Computed values

| Crystal | Symmetry | measured | Method | Formation energy [eV/atom] |
|---|---|---|---|---|
| monoclinic Bi$_{2}$O$_{3}$ | C2/m | Bi2O3 (P21/c): formation enthalpy -138 kcal/mol, or -1.2 eV/atom (298 K) | DFT-r2SCAN | -1.19 |
| tetragonal ZrRu$_{2}$Si$_{2}$ | I4/mmm | - | DFT-r2SCAN | -0.84 |
| antiperovskite Mn3InN | Pm-3m | - | DFT-r2SCAN | -0.34 |
| triclinic Na$_{2}$Ca$_{5}$I$_{12}$ | P$\bar{1}$ | - | DFT-r2SCAN | -1.77 |
| orthorhombic LiNi$_{2}$FeO$_{4}$ | Cmmm | - | r²SCAN+U | -1.58 |
| tetragonal K$_{2}$TlPb | I$\bar{4}$2m | - | r²SCAN+rVV10 | -0.05 |
| RhIr | Fd-3m | - | DFT-r2SCAN | -0.02 |
| triclinic ordered Cd$_{0.5}$Zn$_{0.5}$S$_{2}$C$_{2}$N$_{2}$ | P$\bar{1}$ | - | DFT-r2SCAN | 0.06 |
| orthorhombic TaFeSb | Pnma | - | DFT-r2SCAN | 0.16 |
| orthorhombic BaNbO$_{2}$N | Pmc2$_{1}$ | - | DFT-HSE06 | -2.36 |
| Nd2Si2O7 | P21/c | - | DFT-r2SCAN | -3.45 |
| monoclinic K$_{3}$VO(CO$_{3}$)(O$_{2}$)$_{2}$ | Cm | - | DFT-r2SCAN | -1.81 |
| cubic Ru$_{2}$HfIn | Fm$\bar{3}$m | - | DFT-r2SCAN | -0.49 |
| orthorhombic Zn$_{2}$NF | Pmc2$_{1}$ | - | r²SCAN+rVV10 | -1.02 |
| cubic Li$_{2}$BaPb | F$\bar{4}$3m | - | DFT-r2SCAN | -0.36 |
| rhombohedral CuTaCl$_{6}$ | R3 | - | DFT-r2SCAN | -1.31 |